Formula & Symmetry & Case & Functional & Remark & Result \\
\hline
D019 MoCo$_3$ & - & (0001) in-plane biaxial strain of +1% & EAM (force field) & - & energy difference ΔE with respect to the unstrained lattice 2.286 meV per atom; mean biaxial stress (tension positive) 2.954 GPa \\
Ca2Pd3AgGa4 & P-4m2 & +0.5% biaxial strain in the (001) plane & r²SCAN & doubtful & energy difference ΔE with respect to the unstrained lattice 0.086 meV per atom \\
tetragonal WMoGeSi$_3$ & P4mm & (001) in-plane biaxial strain of +0.75% & PET-MAD-S 1.6 (machine-learned potential) & - & energy difference ΔE with respect to the unstrained lattice 2.005 meV per atom; mean biaxial stress (tension positive) 3.092 GPa \\
wurtzite InSb & - & +2.4% axial strain along [0001] at fixed cross-section & r²SCAN & - & energy difference ΔE with respect to the unstrained lattice 5.039 meV per atom; tension-positive uniaxial stress 1.939 GPa \\